First-principles data

Calculations on the reaction NH3(g) → NH2* + H* (dissociative adsorption; NH2 goes to the In atom and H to the As atom) at two bonded surface atoms (bare In and bare As) on InAs(110) clean surface (slab model with a 1.57 nm² lateral cell) with transition-state theory on ωB97M-V//r²SCAN+rVV10 (remark: r2SCAN+rVV10 missed its lab check on barriers) yield a lg(r/s⁻¹) per free surface site, gas → TS, 1 Torr, 400 °C of -4.7, a lg(r/s⁻¹) per free surface site, gas → TS, 1 Torr, 550 °C of -3.3, a lg(r/s⁻¹) per free surface site, gas → TS, 1 Torr, 700 °C of -2.2, a log10 of the rate coefficient in s⁻¹ for crossing the barrier out of the adsorbed state at 400 °C of -2.5, a log10 of the rate coefficient in s⁻¹ for crossing the barrier out of the adsorbed state at 550 °C of 0.4 and a log10 of the rate coefficient in s⁻¹ for crossing the barrier out of the adsorbed state at 700 °C of 2.4.
Calculations on the etch step (*Ge)2(*GeH)Ge(OH) + HF(g) → (*Ge)(*GeH)GeF(OH) + *GeH (HF breaking the Ge-Ge back bond) on Ge(100)-(2×1) saturated with coadsorbed OH and H (one of each per dimer, OH in a same-side arrangement along the row) (Ge site (starting bonds O 1.80, Ge 2.44, Ge 2.45, Ge 2.52 Å) whose 2.44 Å bond is broken, cell area 1.28 nm²) with transition-state theory on HSE06-D3(BJ)//r²SCAN+rVV10 with a ωB97M-V cluster correction (remark: r2SCAN+rVV10 missed its lab check on barriers) yield a common logarithm of the rate in s⁻¹ per empty site for crossing the barrier from the gas at 1 Torr and 250 °C of -9.5, a common logarithm of the rate in s⁻¹ per empty site for crossing the barrier from the gas at 1 Torr and 600 °C of -4.7, a common logarithm of the rate coefficient in s⁻¹ for crossing the barrier from the adsorbed state at 25 °C of -19.8, a common logarithm of the rate coefficient in s⁻¹ for crossing the barrier from the adsorbed state at 250 °C of -5.8 and a common logarithm of the rate coefficient in s⁻¹ for crossing the barrier from the adsorbed state at 600 °C of 1.7.
Calculations on the ligand transfer F* + Ga(CH3)3 → CH3* + GaF(CH3)2, which hands CH3 to a top Si atom (originally bonded to 3 O and 1 F) on a-SiO2 surface, F surface density 4.1 nm⁻² (periodic surface cell, 1.45 nm² in area) with transition-state theory on RPBE//r²SCAN+rVV10 (remark: r2SCAN+rVV10 missed its lab check on barriers; one patch of a glass that a learned potential made; the surface is metastable, as it has a lower form) yield a log10 of the pseudo-first-order rate constant in s⁻¹ per free site, from the gas at 1 Torr and 150 °C of -21.8, a log10 of the pseudo-first-order rate constant in s⁻¹ per free site, from the gas at 1 Torr and 250 °C of -17.8 and a log10 of the pseudo-first-order rate constant in s⁻¹ per free site, from the gas at 1 Torr and 350 °C of -15.1.
With transition-state theory on r²SCAN+rVV10, we obtain for the reaction O-TiCl3* + H2O → O-TiCl2(OH)* + HCl (co-reactant's ligand exchange; following O-H* + TiCl4 → O-TiCl3* + HCl; the grafted Ti is bonded to one O and two OH of the surface) on hydroxylated hexagonal-phase La2O3 (0001) (OH coverage = 10.0 nm⁻²) (slab model with a 1.20 nm² lateral cell) (remark: this method missed its lab check on barriers; the barrier may be largely the molecule's release from another site; the products lie above the transition state) a lg(r/s⁻¹) per free surface site, gas → TS, 1 Torr, 200 °C of 3.6, a lg(r/s⁻¹) per free surface site, gas → TS, 1 Torr, 300 °C of 3.5, a lg(r/s⁻¹) per free surface site, gas → TS, 1 Torr, 400 °C of 3.5, a log10 of the rate coefficient in s⁻¹ for crossing the barrier out of the adsorbed state at 100 °C of 2.0, a log10 of the rate coefficient in s⁻¹ for crossing the barrier out of the adsorbed state at 200 °C of 4.5 and a log10 of the rate coefficient in s⁻¹ for crossing the barrier out of the adsorbed state at 300 °C of 6.2.
Calculations on the reaction O-H* + AsCl3 → O-AsCl2* + HCl (first ligand exchange) on hydroxylated α-phase Al2O3(0001) at 15.3 bridging OH per nm² (simulation box cross-sectional area: 1.37 nm2) with transition-state theory on rev-vdW-DF2//r²SCAN+rVV10 (remark: r2SCAN+rVV10 missed its lab check on barriers) yield a log_10 r for barrier crossing from the gas phase (r in s⁻¹ per unoccupied site, p = 1 Torr, T = 300 °C) of 4.0, a log_10 r for barrier crossing from the gas phase (r in s⁻¹ per unoccupied site, p = 1 Torr, T = 400 °C) of 3.5, a common logarithm of the rate coefficient in s⁻¹ for reaction from the adsorbed state at T = 100 °C of 7.5, a common logarithm of the rate coefficient in s⁻¹ for reaction from the adsorbed state at T = 200 °C of 8.5, a common logarithm of the rate coefficient in s⁻¹ for reaction from the adsorbed state at T = 300 °C of 9.1 and a common logarithm of the rate coefficient in s⁻¹ for reaction from the adsorbed state at T = 400 °C of 9.5.
Calculations on the reaction O-H* + AlMe3 → O-AlMe2* + CH4 (first ligand exchange) on β-Si3N4(0001) (OH: 6.0/nm², NH: 6.0/nm²) (simulation box cross-sectional area: 1.50 nm2) with transition-state theory on HSE06-D3(BJ)//r²SCAN+rVV10 with a CCSD(T) cluster correction (remark: r2SCAN+rVV10 missed its lab check on barriers) yield a log_10 r for barrier crossing from the gas phase (r in s⁻¹ per unoccupied site, p = 1 Torr, T = 200 °C) of 4.5, a log_10 r for barrier crossing from the gas phase (r in s⁻¹ per unoccupied site, p = 1 Torr, T = 300 °C) of 3.8, a log_10 r for barrier crossing from the gas phase (r in s⁻¹ per unoccupied site, p = 1 Torr, T = 400 °C) of 3.2, a common logarithm of the rate coefficient in s⁻¹ for reaction from the adsorbed state at T = 100 °C of 3.0, a common logarithm of the rate coefficient in s⁻¹ for reaction from the adsorbed state at T = 200 °C of 5.0 and a common logarithm of the rate coefficient in s⁻¹ for reaction from the adsorbed state at T = 300 °C of 6.4.
Calculations on the reaction O-H* + SiH2Cl2 → O-SiH2Cl* + HCl (first ligand exchange) on β-Ga2O3(010) with 5.8 terminal (μ1) OH and 5.8 bridging OH per nm² (simulation box cross-sectional area: 1.37 nm2) with transition-state theory on r²SCAN+rVV10 (remark: this method missed its lab check on barriers; a higher saddle may lie on the way; a lower path may exist; other bonds change too) yield a log_10 r for barrier crossing from the gas phase (r in s⁻¹ per unoccupied site, p = 1 Torr, T = 100 °C) of 2.4, a log_10 r for barrier crossing from the gas phase (r in s⁻¹ per unoccupied site, p = 1 Torr, T = 200 °C) of 2.0, a log_10 r for barrier crossing from the gas phase (r in s⁻¹ per unoccupied site, p = 1 Torr, T = 300 °C) of 1.8 and a log_10 r for barrier crossing from the gas phase (r in s⁻¹ per unoccupied site, p = 1 Torr, T = 400 °C) of 1.7.
With transition-state theory on HSE06-D3(BJ)//r²SCAN+rVV10 with a CCSD(T) cluster correction, we obtain for the etch step (*Si)(*SiF)SiF2 + H2O(g) → (*Si)SiF2(OH) + *SiHF (H2O breaking the Si-Si chain bond; once the site has reacted with 1 F2) on F-covered Si(110) with one adatom bound to each topmost Si (simulation box with 1.25 nm² in-plane area) (remark: r2SCAN+rVV10 missed its lab check on barriers) a common logarithm of the rate in s⁻¹ per empty site for crossing the barrier from the gas at 1 Torr and 25 °C of -21.6, a common logarithm of the rate in s⁻¹ per empty site for crossing the barrier from the gas at 1 Torr and 250 °C of -11.6, a common logarithm of the rate in s⁻¹ per empty site for crossing the barrier from the gas at 1 Torr and 600 °C of -6.1, a common logarithm of the rate coefficient in s⁻¹ for crossing the barrier from the adsorbed state at 25 °C of -17.0, a common logarithm of the rate coefficient in s⁻¹ for crossing the barrier from the adsorbed state at 250 °C of -4.7 and a common logarithm of the rate coefficient in s⁻¹ for crossing the barrier from the adsorbed state at 600 °C of 1.8.
With transition-state theory on HSE06-D3(BJ)//r²SCAN+rVV10, we obtain for the etch step (*Ge)GeF3 + HF(g) → *GeH + GeF4(g) (HF breaking the last Ge-Ge back bond; once the site has reacted with 2 F2) on Si0.5Ge0.5(100)-(2×1) slab with every dimer atom bonded to a single F (periodic surface cell, 1.22 nm² in area) (remark: r2SCAN+rVV10 missed its lab check on barriers; one random arrangement of the alloy) a log10 of the pseudo-first-order rate constant in s⁻¹ per free site, from the gas at 1 Torr and 25 °C of -25.7, a log10 of the pseudo-first-order rate constant in s⁻¹ per free site, from the gas at 1 Torr and 250 °C of -13.7, a log10 of the pseudo-first-order rate constant in s⁻¹ per free site, from the gas at 1 Torr and 600 °C of -7.2, a log10 of the unimolecular rate constant in s⁻¹ at 25 °C, adsorbed state to transition state of -21.0, a log10 of the unimolecular rate constant in s⁻¹ at 250 °C, adsorbed state to transition state of -6.8 and a log10 of the unimolecular rate constant in s⁻¹ at 600 °C, adsorbed state to transition state of 0.7.
Calculations on the reaction Ge2H6(g) + H* → GeH3* + GeH4(g) (exchange with a surface group; the molecule's Ge atom gives one of its own H atoms to the leaving group, and takes the surface's) at a surface Sn atom next to Ge on H-covered Ge(001)-2×1 (2.56 nm² cell) with transition-state theory on r²SCAN+rVV10 (remark: not checked against measurements; a lower path may exist) yield a lg(r/s⁻¹) per free surface site, gas → TS, 1 Torr, 300 °C of -8.3, a lg(r/s⁻¹) per free surface site, gas → TS, 1 Torr, 400 °C of -6.6, a lg(r/s⁻¹) per free surface site, gas → TS, 1 Torr, 500 °C of -5.3, a log10 of the rate coefficient in s⁻¹ for crossing the barrier out of the adsorbed state at 300 °C of 0.1, a log10 of the rate coefficient in s⁻¹ for crossing the barrier out of the adsorbed state at 400 °C of 2.2 and a log10 of the rate coefficient in s⁻¹ for crossing the barrier out of the adsorbed state at 500 °C of 3.7.
With transition-state theory on rev-vdW-DF2//r²SCAN+rVV10, we obtain for the reaction GeH4(g) → GeH3* + H* (dissociative adsorption; GeH3 goes to the N atom and H to the Ga atom) at two top atoms that face each other across a trough (bare Ga and bare N) on clean GaN(10-10) (1.32 nm² cell) (remark: r2SCAN+rVV10 missed its lab check on barriers) a lg(r/s⁻¹) per free surface site, gas → TS, 1 Torr, 700 °C of 2.9, a lg(r/s⁻¹) per free surface site, gas → TS, 1 Torr, 900 °C of 2.9, a lg(r/s⁻¹) per free surface site, gas → TS, 1 Torr, 1100 °C of 3.0, a log10 of the rate coefficient in s⁻¹ for crossing the barrier out of the adsorbed state at 700 °C of 10.4, a log10 of the rate coefficient in s⁻¹ for crossing the barrier out of the adsorbed state at 900 °C of 10.6 and a log10 of the rate coefficient in s⁻¹ for crossing the barrier out of the adsorbed state at 1100 °C of 10.8.
Calculations on the reaction N2H4 → NHNH2* + H* (dissociative adsorption) on TiN(100) clean surface (slab model with a 1.16 nm² lateral cell) with transition-state theory on rev-vdW-DF2//r²SCAN+rVV10 (remark: r2SCAN+rVV10 missed its lab check on barriers; its electronic state is in doubt) yield a lg(r/s⁻¹) per free surface site, gas → TS, 1 Torr, 300 °C of 4.6, a lg(r/s⁻¹) per free surface site, gas → TS, 1 Torr, 400 °C of 4.1, a log10 of the rate coefficient in s⁻¹ for crossing the barrier out of the adsorbed state at 100 °C of 4.7, a log10 of the rate coefficient in s⁻¹ for crossing the barrier out of the adsorbed state at 200 °C of 6.4, a log10 of the rate coefficient in s⁻¹ for crossing the barrier out of the adsorbed state at 300 °C of 7.4 and a log10 of the rate coefficient in s⁻¹ for crossing the barrier out of the adsorbed state at 400 °C of 8.2.
Calculations on the reaction H2S(g) → SH* + H* (dissociative adsorption; SH goes to the Al atom and H to the Sb atom) at two bonded surface atoms (bare Al and bare Sb) on clean AlSb(110) (1.61 nm² cell) with transition-state theory on HSE06-D3(BJ)//r²SCAN+rVV10 (remark: r2SCAN+rVV10 missed its lab check on barriers) yield a lg(r/s⁻¹) per free surface site, gas → TS, 1 Torr, 400 °C of 3.5, a lg(r/s⁻¹) per free surface site, gas → TS, 1 Torr, 550 °C of 3.3, a lg(r/s⁻¹) per free surface site, gas → TS, 1 Torr, 700 °C of 3.3, a log10 of the rate coefficient in s⁻¹ for crossing the barrier out of the adsorbed state at 400 °C of 6.4, a log10 of the rate coefficient in s⁻¹ for crossing the barrier out of the adsorbed state at 550 °C of 7.7 and a log10 of the rate coefficient in s⁻¹ for crossing the barrier out of the adsorbed state at 700 °C of 8.5.
Calculations on the reaction O-Zr(C5H5)(NMe2)2* + H2O → O-Zr(C5H5)(NMe2)(OH)* + HNMe2 (co-reactant's ligand exchange; following O-H* + ZrCp(NMe2)3 → O-Zr(C5H5)(NMe2)2* + HNMe2; the grafted Zr is bonded to two O and one OH of the surface) on monoclinic ZrO2(001) bearing 7.5 bridging OH per nm² (hydroxylated) (simulation box cross-sectional area: 1.07 nm2) with transition-state theory on rev-vdW-DF2//r²SCAN+rVV10 (remark: r2SCAN+rVV10 missed its lab check on barriers; a higher saddle may lie on the way; the barrier may be largely the molecule's release from another site) yield a log_10 r for barrier crossing from the gas phase (r in s⁻¹ per unoccupied site, p = 1 Torr, T = 100 °C) of 0.6, a log_10 r for barrier crossing from the gas phase (r in s⁻¹ per unoccupied site, p = 1 Torr, T = 200 °C) of 0.9, a log_10 r for barrier crossing from the gas phase (r in s⁻¹ per unoccupied site, p = 1 Torr, T = 300 °C) of 1.1, a log_10 r for barrier crossing from the gas phase (r in s⁻¹ per unoccupied site, p = 1 Torr, T = 400 °C) of 1.2, a common logarithm of the rate coefficient in s⁻¹ for reaction from the adsorbed state at T = 100 °C of 1.5 and a common logarithm of the rate coefficient in s⁻¹ for reaction from the adsorbed state at T = 200 °C of 3.9.
Calculations on the reaction N2H4 → NHNH2* + H* (dissociative adsorption) on anatase TiO2(101), bare (simulation box cross-sectional area: 1.16 nm2) with transition-state theory on rev-vdW-DF2//r²SCAN+rVV10 (remark: r2SCAN+rVV10 missed its lab check on barriers; a higher saddle may lie on the way) yield a log_10 r for barrier crossing from the gas phase (r in s⁻¹ per unoccupied site, p = 1 Torr, T = 300 °C) of 4.2, a log_10 r for barrier crossing from the gas phase (r in s⁻¹ per unoccupied site, p = 1 Torr, T = 400 °C) of 3.8, a common logarithm of the rate coefficient in s⁻¹ for reaction from the adsorbed state at T = 100 °C of 0.6, a common logarithm of the rate coefficient in s⁻¹ for reaction from the adsorbed state at T = 200 °C of 3.0, a common logarithm of the rate coefficient in s⁻¹ for reaction from the adsorbed state at T = 300 °C of 4.6 and a common logarithm of the rate coefficient in s⁻¹ for reaction from the adsorbed state at T = 400 °C of 5.7.
With transition-state theory on r²SCAN+rVV10, we obtain for the reaction H2O(g) → OH* + H* (dissociative adsorption) at two atoms of one trimer (bare As and bare As) on GaAs(111)B-2×2 free of foreign adsorbates (slab model with a 1.66 nm² lateral cell) (remark: this method missed its lab check on barriers) a lg(r/s⁻¹) per free surface site, gas → TS, 1 Torr, 400 °C of -13.6, a lg(r/s⁻¹) per free surface site, gas → TS, 1 Torr, 550 °C of -10.6, a lg(r/s⁻¹) per free surface site, gas → TS, 1 Torr, 700 °C of -8.4, a log10 of the rate coefficient in s⁻¹ for crossing the barrier out of the adsorbed state at 400 °C of -6.5 and a log10 of the rate coefficient in s⁻¹ for crossing the barrier out of the adsorbed state at 550 °C of -3.2.